With DFT-PBEsol, we obtain for hexagonal ordered Ba₀.₂₅Sr₀.₇₅O (P6₃/mmc) a formation energy of -2.7 eV/atom. With DFT-PBEsol, we obtain for hexagonal KBeP (P6₃/mmc) a formation energy of -0.4 eV/atom. Calculations on triclinic RbScGeBr₃Cl₃ (P1) with DFT (LDA) (remark: doubtful: it relaxed to a cell whose proportions differ from the given one's by over 8%) yield a formation energy of -1.8 eV/atom. With r2SCAN+SOC, we obtain for monoclinic ordered HgS₀.₂₅Te₀.₇₅ (Cm) a formation energy of -0.2 eV/atom. Calculations on rhombohedral RbRhS₂ (R-3m) with DFT-PBEsol yield a formation energy of -0.8 eV/atom. With SevenNet-l3i5 (machine-learned potential), we obtain for monoclinic LaLuTa₂O₈ (C2) a formation energy of -3.2 eV/atom. Calculations on rhombohedral ordered Mg₀.₇₅Zn₀.₂₅Ge₂ (R-3m) with MACE-MPA-0 (machine-learned potential) yield a formation energy of 0.0 eV/atom. Calculations on TiPd (P21/m) with DFT (LDA) (remark: doubtful: it includes the strain energy of another functional's geometry) yield a formation energy of -0.6 eV/atom. With DFT-PBEsol, we obtain for hexagonal MgRh₅ (P-62m) a formation energy of -0.1 eV/atom. Calculations on monoclinic ordered CaZnSe₀.₅S₁.₅ (C2) with DFT-HSE06 (remark: doubtful: it includes the strain energy of another functional's geometry) yield a formation energy of -1.4 eV/atom. Calculations on Rh2MgIn (P4/mmm) with PET-OMat-S (machine-learned potential) yield a formation energy of -0.5 eV/atom. With DFT-r2SCAN, we obtain for hexagonal SrPt₅ (P6/mmm) a formation energy of -0.6 eV/atom. Calculations on monoclinic TaNb₂Mo₃Al₂ (C2) with DFT-r2SCAN yield a formation energy of -0.3 eV/atom. Calculations on trigonal MgYAlSi₂ (P3m1) with DFT-PBEsol yield a formation energy of -0.4 eV/atom. With SCAN, we obtain for fluorite-type MgH₂ (remark: doubtful: it includes the strain energy of another functional's geometry) a formation energy of -0.2 eV/atom. In experiments on MgH2 (rutile, P42/mnm), the formation enthalpy is -75.3 kJ/mol, or -0.26 eV/atom. With DFT-PBEsol, we obtain for monoclinic ordered CsBeBr₂.₅Cl₀.₅ (Cm) a formation energy of -1.6 eV/atom. Calculations on orthorhombic ZnAgAsO₄ (Cmcm) with DFT-r2SCAN yield a formation energy of -1.2 eV/atom. With SevenNet-0 (machine-learned potential), we obtain for Mo3S5Te (P3m1) (remark: doubtful: it includes the strain energy of another functional's geometry) a formation energy of -0.7 eV/atom. With r2SCAN+rVV10, we obtain for Zr2TiS3Se3 (R3) a formation energy of -1.6 eV/atom. Calculations on monoclinic CsAgAlF₆ (C2) with DFT (LDA) yield a formation energy of -2.7 eV/atom. With DFT-PBEsol, we obtain for tetragonal Rh₂CuAl (P4/mmm) a formation energy of -0.5 eV/atom. Calculations on tetragonal CdHg₂Te₃ (I-4m2) with SOGGA yield a formation energy of -0.2 eV/atom. Calculations on monoclinic ZrSnTe₄ (P2/m) with DFT-r2SCAN (remark: doubtful: it includes the strain energy of another functional's geometry) yield a formation energy of -0.6 eV/atom. Calculations on monoclinic Pb₄SnTe₅ (C2/m) with DFT-HSE06 yield a formation energy of -0.4 eV/atom.